formula & symmetry & functional & surface energy σ [J/m2] \\
\hline
WCa$_{3}$O$_{6}$(112) slab & P2$_{1}$/c & r²SCAN & 1.18 \\